B3LYP-D4/C-PCM with no outer waters gives [NbO(C2H6O7P2)(OH)(H2O)2] in water (distorted octahedral, singlet, ligand bound by 2 phosphoryl O, protonated at alcohol O and phosphoryl O ×2; ligand, in any protonation state: 1-hydroxyethane-1,1-diphosphonate) a shortest bond length from Nb to the ligand's phosphoryl O of 2.001 Å, a longest bond length from Nb to the ligand's phosphoryl O of 2.080 Å, a bond length from Nb to oxo of 1.723 Å, a bond length from Nb to hydroxide of 1.918 Å, a shortest bond length from Nb to water of 2.198 Å and a longest bond length from Nb to water of 2.402 Å.